AlGaAsSb (Pmm2), (010)-oriented surface, 10.5 Å film by r2SCAN+D3(BJ)-ATM -> ionization potential (IP) 4.9 eV
α-tungstia (P4/ncc), W-site Rh (Rh(W)), 12.5% Rh by HSE06 -> computed largest energy gap near the Fermi level 0.514 eV, computed energy separation between the highest filled and lowest empty states 0.514 eV, cell spin magnetic moment 2.998 μB, largest local spin magnetic moment μ_spin 1.207 μB [experiment: undoped WO3 (P21/c): band gap = 2.8 eV (approximate)]
UPtSn (P-62m), (10-10) surface, 19.0 Å film by PBEsol -> surface energy σ 1.4 J/m2
Zr2HfN3 (P-6m2), neutral vacant Hf site (Va(Hf)), 48-atom cell by r2SCAN -> average DOS within approximately ±0.4 eV of the Fermi level 0.251 states/eV per atom
SnTiS3Se (Pm) by HSE06+D3 -> average volume per atom 22 Å3/atom
CaOCl (C2/m), two-dimensional structure, 2 layers by HSE06+D3 -> computed min. direct gap 5.447 eV, harmonic average of the effective mass of holes over crystal directions 1.645 m_e
ScTbGe (I4/mmm), (001)-oriented surface, 7.7 Å film by HSE12s -> WF 2.7 eV
Ta2BaS6 (C2/m) by HSE06 -> a 11.85 Å, cell length b 4.715 Å, length of lattice vector c 9.401 Å, ρ 4.734 g cm⁻³, mean nearest-neighbor separation 2.404 Å, interaxial angle β in the conventional cell 112.5 deg
Sn3In2Mg3 (P-1) by LDA -> average DOS within approximately ±0.4 eV of the Fermi level 0.406 states/eV per atom
Cd2Sn2BiSb3 (C2) by PBEsol -> energy of mixing ΔE_mix (reference states: CdSnBi2 and CdSnSb2, both in space group I-42d) -0.013 meV/atom
Sn4AuPd (P4/mmm), Sn-site Cd (Cd(Sn)), 6.25% Cd by r2SCAN+SOC -> average DOS within approximately ±0.4 eV of the Fermi level 0.380 states/eV per atom
Mo3W2Se10, Se-site S (S(Se)) (site 2 of 5) in a sheet, 1 in 20 by TASK (remark: doubtful) -> conduction band minimum below the vacuum level 3.6 eV
ZnCd3Se2Te2 (R3m), neutral vacant Cd site (Va(Cd)) (next to 3 Se and 1 Te), 32-atom cell, from the pure elements by SevenNet-0 (machine-learned potential) -> defect formation energy 2.1 eV
Li2H2Zn2C2SeO7 (Cm), far pair by HSE12 -> computed largest energy gap near the Fermi level 4.602 eV, computed energy separation between the highest filled and lowest empty states 4.602 eV
Ga2ZnMg5 (P6_3/mmc), Mg-site Au (Au(Mg)) (4-fold site), 1 in 30 by r2SCAN -> substitutional energy -0.8 eV
Fe5Co (P-3m1) by r2SCAN -> computed bandgap energy 0.0 eV